Computed values

MS-B86bl gives Y3IrCuNiAl3 (space group P-62c) (remark: doubtful: it includes the strain energy of another functional's geometry) an energy per atom referenced to the P$\bar{6}$ atomic arrangement of 3.600 meV atom⁻¹. HSE06 predicts that Sc$_{6}$CuTeSe (space group P$\bar{6}$2m) (remark: doubtful: it includes the strain energy of another functional's geometry) has an energy per atom referenced to the P$\bar{6}$ atomic arrangement of 2.350 meV atom⁻¹. LDA gives Zr3IrCoNiAl3 (space group P-62c) (remark: doubtful: it includes the strain energy of another functional's geometry) an energy per atom referenced to the P$\bar{6}$ atomic arrangement of 5.342 meV atom⁻¹.